Calculated properties

Compound & Case & Theory & Co-O distance (breaking bond) [Å] & Mayer bond order (MBO) of the Co–O bond being broken & Si-H distance (breaking bond) [Å] & Mayer bond order (MBO) of the Si–H bond being broken & Bond-forming Co···H distance [Å] & BO_Mayer(Co–H) of the forming bond \\
\hline
transition state of the gas-phase ligand exchange Co(acac)2 + SiH(CH3)3 → CoH(acac) + Si(CH3)3(OC(CH3)(CHC(CH3)(O))) & quartet path; acac: acetylacetonate & ωB97X-D3(BJ) & 2.04 & 0.56 & 1.68 & 0.53 & 1.68 & 0.45 \\